crystal	system	theory	remark	⁶⁷Zn C_Q [MHz]
amorphous 3:1:2 indium-gallium-zinc oxide	Zn atom (bonded to 4 O; 2.28 Å from the defect) at interstitial H (charge -1; as a hydroxyl; nearest metals Zn at 2.3 Å, Ga at 2.4 Å, Zn at 2.7 Å, In at 2.8 Å and Ga at 2.8 Å)	HSE06 on r2SCAN geometries	such values missed their lab check; a learned potential made the glass; it may ionize in a larger cell; metals trap two of the electrons, and in HSE06 such forms are almost never as stable as charge +1; includes a lasting rearrangement of the glass	-22.3
amorphous 1:2:1 indium-gallium-zinc oxide	Zn atom (bonded to 5 O at 1.96 to 2.27 Å), undefected host, quenched structure no. 3	HSE06 on r2SCAN geometries	such values missed their lab check; a learned potential made the glass; the sign means little, as η is near 1	16.7